tetragonal Mo2N (space group I4_1/amd, tetragonal), Au interstitial migration / PBEsol on r²SCAN geometries (remark: not checked against measurements; the host's order may not be its lowest; the perfect host can distort, which makes this less sure; a lower, rearranged form of the interstitial may be missing; the whole cell distorts, so it may depend on the cell's size) / Em in the (001) plane: 2.16 eV / barrier to long-range 3D migration: 2.23 eV / solution energy at the highest saddle point, relative to bulk Au: 7.83 eV
trigonal Ta2N (space group P-31m, trigonal), vacancy-mediated migration of Si, replacing tantalum, with a tantalum-site vacancy as its partner / optB86b-vdW on r²SCAN geometries (remark: not checked against measurements; activation energies built on it missed their lab check) / barrier to long-range 3D migration: 3.48 eV / peak energy of the highest impurity–vacancy exchange step, measured from the most strongly bound impurity–vacancy pair: 3.48 eV